First-principles data

compound, space group, case, functional, result
Al3BCr8, P422, -, LAK, mean density of states in a window of roughly ±0.4 eV centred on EF 0.821 states/eV per atom
AgCa10Cu, I4/mmm, +1.2% (110) biaxial strain, HSE06 hybrid DFT, mean density of states in a window of roughly ±0.4 eV centred on EF 0.827 states/eV per atom; total energy per atom referenced to zero strain 1.648 meV per atom; mean in-plane normal stress in the tension-positive convention 0.531 GPa